DFT (r2SCAN) predicts that interstitial hydrogen in amorphous indium hafnium zinc oxide (In:Hf:Zn = 3:1:2) (charge state -1, H–Zn bonds 1.68 and 1.80 Å, H–In bond 2.17 Å, shortest H–O distance 2.51 Å) (remark: a learned potential made the glass; this method's wavenumbers just missed their lab check) has a highest harmonic vibrational frequency of H of 1430 cm⁻¹ and a Bader charge of H of -0.47 e.
rev-vdW-DF2 gives an ordered monolayer of the thiol C6H5F9S (R-SH → RS* + ½ H2, R = 1H,1H,2H,2H-perfluorohexyl) on bare Co(0001) (3.81 molecules per nm², 2 per cell) (remark: this kind of calculation missed its lab check; such changes were mostly too negative) a work function change upon coating of 0.34 eV.
r2SCAN+rVV10//rev-vdW-DF2 predicts that HCOOH(a) → CHOH(a) + O(a) on Rh(111) precovered with 1.3 hexafluoroacetylacetonato ligands/nm² (1.57 nm² cell, hfac: hexafluoroacetylacetonate) (remark: the same calculation in rev-vdW-DF2 missed its lab check on clean surfaces' barriers; the barrier may be too high, as the path starts above the reactants' lowest state; the slab's lower magnetic state isn't used) has a reaction barrier measured from the adsorbed reactant of 1.09 eV and an E$_{TS}$ − E(separately adsorbed products) of 0.99 eV.
r2SCAN+rVV10 predicts that a freestanding (-111)-oriented monoclinic HfO$_2$ (P21/c) thin film with a thickness of 6 cation layers (with 2 H2O taken up on each face, doped with 1 Al for Hf and 1 interstitial H per 44 Å² cell, dopants in the outermost cation layer) (remark: not checked against measurements; sensitive to the arrangement of H) has an E$_{vac}$ offset change vs. undoped film (dopant-side face − far face) of -0.18 eV.